DFT results

We ran r2SCAN on an O atom (bonded to 2 In and 1 Ga; 2.92 Å from the defect) at interstitial H (charge -1; as H on metal; nearest metals In at 1.8 Å, Ga at 2.3 Å, Ga at 2.9 Å, In at 3.0 Å and Ga at 3.2 Å) in a-In-Ga-O (cation ratio In:Ga = 1:1) (remark: such values missed their lab check; a learned potential made the glass; usually not the lowest form at this charge) and found that its oxygen-17 quadrupolar coupling C_Q is 4.87 MHz and its asymmetry parameter of the nuclear quadrupole interaction is 0.89.
We ran r2SCAN+rVV10//rev-vdW-DF2 on cyclo[CH(SiCl2)CHCHCHCH] adsorbed on Si-terminated ZrSi2(021) (axes c < a < b) (remark: the same calculation in rev-vdW-DF2 missed its lab check) and found that its formation energy w.r.t. HCl(g) + SiH$_{4}$(g) + CH$_{4}$(g) + H$_{2}$(g) is 3.41 eV.
We ran ωB97M-V//ωB97X-D3(BJ) on dissociative electron capture by gaseous BF$_{3}$(OH$_{2}$) to form atomic fluorine and BF$_{2}$(OH$_{2}$)⁻ (a loose cluster of fragments) (remark: not checked against measurements) and found that its thermochemical threshold at 0 K is 5.80 eV.
When the reaction N(surface) + 2 H2O(g) → 2 O(surface) + NH3(g) + 1/2 H2(g) on initially bare TiN(100), after replacing 2.8 N per nm² by 2 O each (0.71 nm² cell) is calculated with RPBE//r2SCAN+rVV10 (remark: not checked against measurements; a rebuilt layer, which a real surface needn't reach), the coverage-averaged reaction energy, 0 → this coverage is -1.25 eV and the average reaction energy from 1.4 per nm² to this coverage is -1.26 eV.
When Al vacancy in ZrAl (Cmcm) is calculated with r2SCAN + dilute-defect thermodynamics (remark: this method missed its lab check on diffusion in compounds; uses lower magnetic states in which it wasn't relaxed), the effective formation energy at 300 °C in the stoichiometric crystal is 2.17 eV, the effective defect formation energy E$_{f}$,eff from the local Arrhenius slope of concentration at 300 °C, off-stoichiometric with 0.2 at.% excess Al is 2.85 eV and the effective defect formation energy E$_{f}$,eff from the local Arrhenius slope of concentration at 300 °C, off-stoichiometric with 0.2 at.% excess Zr is 1.48 eV.
We ran r2SCAN+rVV10//rev-vdW-DF2 on SiH$_{3}$Cl(ads) → SiH$_{3}$(ads) + Cl(ads) on Si-terminated NiSi$_{2}$(111) (remark: not checked against measurements) and found that its surface reaction energy ΔE, each adsorbate in its own cell is -1.07 eV.
When the reaction NiF* → Ni* + F* on Ni-terminated δ-Ni2Si(100) (axes b < a < c) is calculated with RPBE//rev-vdW-DF2 (remark: this method puts whole depositions too far uphill), the surface reaction energy ΔE, each adsorbate in its own cell is -0.62 eV.
When the reaction PH* → P* + H* (decomposition of an adsorbed fragment; the group's H moves to a surface Si atom that is two bonds from its site) bridging the two atoms of one dimer (Si and Si) on otherwise bare Si(001)-(2×1) (2.36 nm² supercell) is calculated with HSE06-D3(BJ)//r2SCAN+rVV10 (remark: r2SCAN+rVV10 missed its lab check on barriers; the path was followed in a higher electronic state), the activation energy E$_{a}$ is 1.09 eV and the activation energy for the back reaction is 0.97 eV.
When Cu diffusion by exchange with a vacancy in TaN (P$\bar{6}$m2) (occupying the N lattice site, associated with a missing N atom) is calculated with RPBE on r2SCAN geometries (remark: not checked against measurements; activation energies built on it missed their lab check), the activation energy for migration within the (001) plane is 2.95 eV, the upper limit on the migration energy for diffusion in all three dimensions is 5.13 eV and the highest transition-state energy among the impurity hops, referenced to the ground-state impurity–vacancy complex is 0.64 eV.
When the reaction CH3CH(CH3)NC(CH3)(O)NCH(CH3)CH3* → iPr-amd* + O* on Cu(111) (iPr-amd: N,N'-diisopropylacetamidinate) is calculated with rev-vdW-DF2 (remark: not checked against measurements), the surface reaction energy ΔE, each adsorbate in its own cell is -1.34 eV.
When Mn-substituted Pbca ZrO$_{2}$ (antipolar orthorhombic), Mn/(all cations) = 3.12%, compensating O vacancy site fraction = 1.56% (zero pressure, one Zr$_{31}$MnO$_{63}$ SQS) is calculated with PBEsol (remark: not checked against measurements), the short lattice constant of the pseudocubic cell is 5.020 Å, the intermediate pseudocubic lattice constant is 5.083 Å and the longest pseudocubic lattice parameter is 5.243 Å.
We ran HSE06 on r2SCAN geometries on an O atom (bonded to 2 In and 2 Zn at 1.94 to 2.24 Å) in amorphous indium gallium zinc oxide with an atomic ratio of In:Ga:Zn = 1:1:2 (sample 5, generated by quenching, no defect introduced) (remark: such values missed their lab check; a learned potential made the glass) and found that its oxygen-17 quadrupolar coupling C_Q is 3.17 MHz.
We ran ωB97X-D3(BJ) on gaseous Sn(CF3)⁺ (singlet, cation of: (trifluoromethyl)tin) and found that its Hirshfeld charge on Sn is 1.07 e and its Hirshfeld charge on the CF₃ group is -0.07 e.
When the gas-phase reaction Ti(MeCp)Me3 → Ti(MeCp)Me2 + Me is calculated with PBE0-D3(BJ), the bond dissociation enthalpy (BDE) at 298 K is 228.8 kJ/mol and the entropy change of the reaction at 298 K and 1 bar is 176 J/(mol K).
When the reaction Si-C + H2O → Si-OH + H-C of one molecule with one Si-C bond in amorphous SiBCN with 8% H (modelled as Si28B24N54C8H10) (at one 1.9 Å bond picked as typical, with the attacked Si bonded to 2 N and 2 C, and the leaving C to 2 B and 2 Si at angles of 95°, 115° and 130° to the bond) is calculated with rev-vdW-DF2 on r2SCAN+rVV10 geometries (remark: the same calculation in r2SCAN+rVV10 missed its lab check on reaction energies; the glass is a bond-switching model; other bonds change too; this glass's gap and easiest reactions may be those of defects; the attacked bond doesn't fully break), the ΔE$_{rxn}$ (vs. free molecule + empty glass, negative = favourable) is 1.58 eV.
We ran r2SCAN on WRh$_{3}$ (P6$_{3}$/mmc) (r2SCAN-optimized geometry) and found that its ⟨v$_{F}$⟩ is 4.25 ×10⁵ m/s.
We ran HSE06 + transition-state theory with r2SCAN prefactors on an O vacancy in amorphous In-Ga-Zn oxide (In:Ga:Zn = 2:1:1) (mean over samples) (remark: a learned potential made the glass; not checked against measurements) and found that its log10 of the defect diffusion coefficient in cm²/s at 100 °C, with the Fermi level at the CBM and trapping at charge 0 is -19.1, its log10 of the defect diffusion coefficient in cm²/s at 200 °C, with the Fermi level at the CBM and trapping at charge 0 is -15.4, its log10 of the defect diffusion coefficient in cm²/s at 300 °C, with the Fermi level at the CBM and trapping at charge 0 is -12.9 and its log10 of the defect diffusion coefficient in cm²/s at 400 °C, with the Fermi level at the CBM and trapping at charge 0 is -11.3.
When butanethiol adsorbed on 4H-SiC(0001) slab with every top-layer silicon atom terminated by one OH group (surface cell area 0.98 nm²) is calculated with HSE06-D3(BJ)//r2SCAN+rVV10 (remark: not checked against measurements; on the hexagonally stacked one of this polytype's two terraces), the energy of molecular adsorption, with negative values meaning bound is -0.54 eV.
We ran LAK on r2SCAN geometries on an O atom (neighbours Ga at 1.84 Å (which has 4 O), Ga at 1.99 Å (5 O), In at 2.19 Å (5 O); H at 1.93 Å; 1.93 Å from the defect) at interstitial H (charge 0; as H on metal; nearest metals Ga at 2.1 Å, Ga at 2.2 Å, Ga at 2.9 Å, Ga at 2.9 Å and In at 3.1 Å) in a-In-Ga-O (cation ratio In:Ga = 1:5) (remark: a learned potential made the glass; the structure isn't a minimum in HSE06; this form is never the stable one in HSE06) and found that its spin-up minus spin-down s-electron count in the atomic PAW sphere is 0.009 electrons and its p-orbital spin population in the atom's PAW sphere is 0.190 electrons.
When an As atom occupying a Si lattice site (AsSi) in α-quartz SiO$_{2}$ (ground-state configuration in each charge state) is calculated with HSE06 (remark: not checked against measurements), the (+/-) defect level above the top of the valence band is 4.28 eV, the pressure coefficient of the energy separation from the VBM up to the (+1/-1) level is 98 meV/GPa and the pressure coefficient of the (+1/-1) transition level relative to the conduction band, as depth below the CBM is 7 meV/GPa.
We ran r2SCAN ΔSCF on the vacancy-vacancy pair (VO–VO) in monoclinic HfO$_{2}$ (P2$_{1}$/c) (charge -2, on the O site with 4 Hf at 2.14 to 2.25 Å, atom: Hf with 5 O at 2.07 to 2.33 Å, 2.0 Å from the defect) (remark: such values missed their lab check, which had only other elements; the ground state's spin is unsure; the frozen core may make Hf's shifts 10 to 20% too large) and found that its ΔBE(Hf 4f) vs. defect-free bulk is -2.43 eV, its initial-state component of the hafnium 4f XPS chemical shift, referenced to the defect-free host is -1.48 eV and its final-state contribution to the Hf 4f core-level shift relative to the perfect crystal is -0.95 eV.
We ran r2SCAN + SOC on BaIrGe$_{3}$ (I4mm) (r2SCAN-optimized geometry) and found that its a-axis ρ₀λ figure of merit in the constant-mean-free-path approximation is 25.6 ×10⁻¹⁶ Ω m², its ρ₀λ product along c (constant mean free path approximation) is 15.6 ×10⁻¹⁶ Ω m² and its ρ$_{0λ}$ from the directionally averaged conductivity in the constant-mean-free-path approximation is 21.0 ×10⁻¹⁶ Ω m².
When a Cl atom (in Cl5Si2; bonded to Si; one of 5 alike) of reacted Si2Cl6 (split into Cl5Si2 (on O) and Cl (on Ga)) on non-crystalline InGaZnO$_{4}$ carrying 6.9 OH per nm² of surface (coverage 0.86 × 10¹⁴ cm⁻²) is calculated with r2SCAN ΔSCF on r2SCAN+rVV10 geometries (remark: its lab check passed, but had no case like this; one small patch, and a learned potential made the glass; the surface is metastable, as it has a lower form; other products may be lower), the Cl 2p3/2 binding energy (referenced to the vacuum level of the adsorbate-free surface, calibrated to one measured line) is 205.03 eV.
When the gas-phase dissociative electron attachment e⁻ + NiF(acac) → Ni(acac)⁻ + F (acac: acetylacetonato) is calculated with r2SCAN-D4//ωB97X-D3(BJ) (remark: not checked against measurements), the thermochemical threshold at 0 K is 4.29 eV.